First-principles data

compound  symmetry  method  result
K2O26PdS8  P-1, No. 2  r²SCAN shifted to the HSE06 gap  photon energy hν at the 1 per micron onset of direct absorption 5.05 eV; calculated E_onset − E_g 1.24 eV; photon energy hν at the 10 per micron onset of direct absorption 5.08 eV; direct-transition absorption coefficient α(589 nm) 0.00 per μm; theoretical maximum power conversion efficiency of a 0.5 μm thick solar cell from direct absorption 0.0 %
AuCaPtSb2  P21/m, No. 11  r2SCAN  interband contribution to ε_2 at 0.5 eV 64; interband contribution to ε_2 at 0.75 eV 53; interband contribution to ε_2 at 1 eV 32; interband contribution to ε_2 at 1.25 eV 21; interband contribution to ε_2 at 1.5 eV 14; interband contribution to ε_2 at 2 eV 13
AuBi4Pd3Sr2  P-4m2, No. 115  r²SCAN+rVV10  reflectance (λ = 450 nm) 41 %; reflectance (λ = 550 nm) 42 %; reflectance (λ = 633 nm) 51 %; reflectance (λ = 650 nm) 53 %
Ag2Cr2NiS6  C2/m, No. 12  r2SCAN  compression modulus 49 GPa